[r2SCAN+rVV10] Im-3m Fe(100) grown on I4/mmm OsAl2(001): minimum interfacial distance = 2.35 Å, dipole-induced potential shift at the interface = 0.56 eV
[r2SCAN with hybrid band edges] amorphous Si0.6Hf0.4O2 on 3C-SiC (remark: a learned potential made the glass; this method failed its lab check): electron tunneling barrier = 2.93 eV, hole tunneling barrier = 2.829 eV
[r2SCAN+rVV10 with HSE06 band edges] Sb(0001) on C(111) (diamond structure): φ_Bn = 3.92 eV
[a dielectric-dependent hybrid with spin–orbit coupling] YScO3/KTa0.75Sb0.25O3 on LaAl0.5Sc0.5O3(001): band offset VBM(YScO3) − VBM(KTa0.75Sb0.25O3) = 0.455 eV, theoretical energy gap of YScO3 = 6.778 eV, theoretical energy gap of KTa0.75Sb0.25O3 = 4.253 eV
[r2SCAN+rVV10] Pnma PtGe(001) on R-3m CuAlO2(01-12): minimum interfacial distance = 2.51 Å, dipole-induced potential shift at the interface = 0.52 eV
[a dielectric-dependent hybrid with spin–orbit coupling] Sr0.5Pb0.5Zr0.75Ti0.25O3/PbSn0.5Ti0.5O3 on PbSn0.5Ti0.5O3(001): band offset VBM(Sr0.5Pb0.5Zr0.75Ti0.25O3) − VBM(PbSn0.5Ti0.5O3) = 0.087 eV, theoretical energy gap of Sr0.5Pb0.5Zr0.75Ti0.25O3 = 3.565 eV, theoretical energy gap of PbSn0.5Ti0.5O3 = 3.298 eV
[r2SCAN+rVV10 with HSE06 band edges] In(101) in contact with CaZrO3(001) (orthorhombic perovskite type): φ_Bn = 1.61 eV
[r2SCAN+rVV10] P-62m TaN(10-11) grown on P-42_1m BaSe3(001) (remark: this method failed a lab check: work of separation): work of separation = 2.48 J/m2
[r2SCAN+rVV10 with HSE06 band edges] P-3m1 ZrS2(0001) on F-43m CdTe(110): band offset VBM(ZrS2) − VBM(CdTe) = -1.33 eV, band offset CBM(ZrS2) − CBM(CdTe) = -0.95 eV
[r2SCAN] Li solute in Au at 500 K: Gibbs free energy of grain boundary segregation = -0.093 eV, E_seg,min = -0.097 eV, volume change per solute atom = -3.859 Å^3
[r2SCAN+rVV10] Im-3m V(110) grown on F-43m LiAlGe(110): minimum interfacial distance = 2.55 Å, dipole-induced potential shift at the interface = 1.35 eV
[r2SCAN+rVV10] F-43m YNiSb(110) grown on F-43m GaAs(110): work of separation = 1.35 J/m2, minimum interfacial distance = 2.39 Å, dipole-induced potential shift at the interface = -0.99 eV
[r2SCAN+rVV10] AgMg(110) in contact with Ti-terminated Ti2AlN(0001) (211 MAX type): work of separation = 3.19 J/m2, work of adhesion (capped at twice the metal surface energy) = 2.18 J/m2, contact angle θ = 0 deg, equilibrium interface separation d_eq = 2.40 Å
[r2SCAN+rVV10 with HSE06 band edges] C2/c Cu6Sn5(001)/F-43m CdSe(110) Schottky contact (remark: this method failed a lab check: a barrier's change between two metals on one substrate): φ_Bn = 0.15 eV, φ_Bp = 1.24 eV
[r2SCAN with HSE06 band edges] α-Ga2O3(0001) with a TiB2 overlayer (remark: this method failed its lab check): φ_Bn = -0.42 eV, φ_Bp = 5.04 eV
[r2SCAN+rVV10] I4/mmm BaO2(001) grown on R-3c Ga2O3(10-11): work of separation = 0.66 J/m2, minimum interfacial distance = 1.94 Å, dipole-induced potential shift at the interface = -1.57 eV
[r2SCAN] largely disordered Sr in contact with ZrO2, with 4.5 O/nm² at the interface (remark: a learned potential made the glass): Φ_m of the separated electrode = 2.844 eV
[r2SCAN+rVV10] Pm-3m BaZrO3(100) grown on Fm-3m VN(100) (remark: carriers leaked into the film; it rests on a soft mode; this method missed its lab check): film's out-of-plane static permittivity = 48.9
[r2SCAN+rVV10 with HSE06 band edges] P-4m2 HgCdTe2(001) [zincblende (100)] on R-3m NaScO2(10-14): band offset VBM(HgCdTe2) − VBM(NaScO2) = 1.99 eV, band offset CBM(HgCdTe2) − CBM(NaScO2) = -3.36 eV
[r2SCAN+rVV10] Os(0001) in contact with Sn-terminated SrSnO3(010) (orthorhombic perovskite type) (remark: this method failed a lab check: a work of adhesion's change between two substrates): work of separation = 2.29 J/m2, work of adhesion (capped at twice the metal surface energy) = 2.29 J/m2, contact angle θ = 112 deg
[r2SCAN+rVV10] I-42d ZnSiAs2(100) grown on Pmc2_1 AlInN2(100) [wurtzite (11-20)]: work of separation = 1.38 J/m2, minimum interfacial distance = 1.91 Å, dipole-induced potential shift at the interface = 1.08 eV
[r2SCAN+rVV10] TiN(001) in contact with TiO2-terminated BaTiO3(001) (cubic perovskite type) (remark: this method failed a lab check: a work of adhesion's change between two substrates): work of separation = 1.74 J/m2, work of adhesion (capped at twice the metal surface energy) = 1.74 J/m2, contact angle θ = 91 deg
[r2SCAN] Sc0.6Sn0.4O1.7 on a GaAs substrate (remark: a learned potential made the glass; this method failed its lab check): ρ (insulator) = 4.615 g cm⁻³, gate dielectric optical permittivity ε_opt = 3.820
[r2SCAN+rVV10] Pnma Co2Si(101) grown on R-3m GeSb2Te4(0001) (remark: this method failed a lab check: work of separation): work of separation = 1.81 J/m2